Calculated properties

* BaRh2 [Fd-3m]: Meep, on r2SCAN wire-grid polarizer extinction ratio at 365 nm 30.5 dB, WGP transmittance at 365 nm 65 %
* Fe₂CoAl [P4/nmm, No. 129]: Meep, on r2SCAN wire-grid polarizer extinction ratio at 365 nm 27.7 dB, WGP transmittance at 365 nm 67 %
* Hf2CuGe4 [Cmcm]: Meep, on r2SCAN wire-grid polarizer extinction ratio at 365 nm 36.4 dB, WGP transmittance at 365 nm 65 %
* CaFe2O4-type BaGd₂O₄: Meep, on r2SCAN with the gap of HSE06 wire-grid polarizer extinction ratio at 365 nm 0.0 dB, WGP transmittance at 365 nm 96 %
* G-phase Ta₆Co₁₆Si₇: Meep, on r2SCAN wire-grid polarizer extinction ratio at 365 nm 30.6 dB, WGP transmittance at 365 nm 67 %
* Sc₅Sb₄Se [Immm, No. 71]: Meep, on r2SCAN wire-grid polarizer extinction ratio at 365 nm 27.7 dB, WGP transmittance at 365 nm 65 %
* MgFeCo [Imma]: Meep, on r2SCAN wire-grid polarizer extinction ratio at 365 nm 21.8 dB, WGP transmittance at 365 nm 66 %
* SmPdSb₂ [P4/nmm, No. 129]: Meep, on r2SCAN wire-grid polarizer extinction ratio at 365 nm 25.2 dB, WGP transmittance at 365 nm 65 %
* LaCrSe₃ [Pnma, No. 62]: Meep, on r2SCAN with the gap of HSE06 wire-grid polarizer extinction ratio at 365 nm 23.5 dB, WGP transmittance at 365 nm 68 %
* Cr₂TiTe₄ [C2/m, No. 12]: Meep, on r2SCAN wire-grid polarizer extinction ratio at 365 nm 24.4 dB, WGP transmittance at 365 nm 66 %
* ZnCr₅Se₈ [F4̄3m, No. 216]: Meep, on r2SCAN wire-grid polarizer extinction ratio at 365 nm 22.1 dB, WGP transmittance at 365 nm 68 %
* double perovskite Ba₂YReO₆: Meep, on r2SCAN wire-grid polarizer extinction ratio at 365 nm 2.7 dB, WGP transmittance at 365 nm 91 %
* Sr2GdRuO6 [P21/c]: Meep, on r2SCAN with the gap of HSE06 wire-grid polarizer extinction ratio at 365 nm 7.2 dB, WGP transmittance at 365 nm 80 %
* Er₄HgS₂ [Cmcm, No. 63]: Meep, on r2SCAN wire-grid polarizer extinction ratio at 365 nm 17.5 dB, WGP transmittance at 365 nm 64 %
* ordered ScMg₀.₇₅Zn₀.₂₅ [P4/mmm, No. 123]: Meep, on r2SCAN wire-grid polarizer extinction ratio at 365 nm 15.6 dB, WGP transmittance at 365 nm 60 %
* CuAuS3 [C2/c]: Meep, on r2SCAN wire-grid polarizer extinction ratio at 365 nm 14.8 dB, WGP transmittance at 365 nm 72 %
* HoFe₂Al [R3̄m, No. 166], gap: HSE06, wavelength: 365, period: 100, width: 30, height: 150: Meep, on r2SCAN wire-grid polarizer extinction ratio at 365 nm 23.2 dB, WGP transmittance at 365 nm 65 %
* ScNi [Pm-3m]: Meep, on r2SCAN wire-grid polarizer extinction ratio at 365 nm 29.9 dB, WGP transmittance at 365 nm 65 %
* TaCuSi [Pnma]: Meep, on r2SCAN wire-grid polarizer extinction ratio at 365 nm 32.3 dB, WGP transmittance at 365 nm 64 %
* Cu₂ZnSiTe₃S [Cm, No. 8]: Meep, on r2SCAN+rVV10 with the gap of HSE06 wire-grid polarizer extinction ratio at 365 nm 16.5 dB, WGP transmittance at 365 nm 73 %
* Ho₃As₂S [Immm, No. 71]: Meep, on r2SCAN wire-grid polarizer extinction ratio at 365 nm 20.4 dB, WGP transmittance at 365 nm 69 %
* UNi₂Si₂ [I4/mmm, No. 139]: Meep, on r2SCAN wire-grid polarizer extinction ratio at 365 nm 23.0 dB, WGP transmittance at 365 nm 67 %
* BiTiRuO₆ [P312, No. 149]: Meep, on r2SCAN with the gap of HSE06 wire-grid polarizer extinction ratio at 365 nm 12.5 dB, WGP transmittance at 365 nm 77 %
* Bi₃Cu₂Sb₃O₁₄ [R3̄m, No. 166]: Meep, on r2SCAN wire-grid polarizer extinction ratio at 365 nm 4.6 dB, WGP transmittance at 365 nm 88 %